Simulation summary

| Compound | Symmetry | System | Functional | ¹⁷O A_iso [MHz] | Anisotropic ¹⁷O hyperfine coupling constant b (A∥ = a + 2b) [MHz] | ¹⁷O quadrupolar coupling constant CQ [MHz] | Voronoi spin population of the atom [electrons] |
|---|---|---|---|---|---|---|---|
| monoclinic HfO₂ | P2₁/c | (Mg_Hf + Cuᵢ) complex, charge 0, spin 1/2, about C1 symmetry, nucleus: O with 1 Cu at 1.90 Å, 2 Hf at 2.08 to 2.16 Å and 1 Mg at 2.27 Å, 1.9 Å from the atom with the most spin | DD-PBE0 on HSE06 geometries | -34.2 | -16.6 | -3.49 | 0.093 |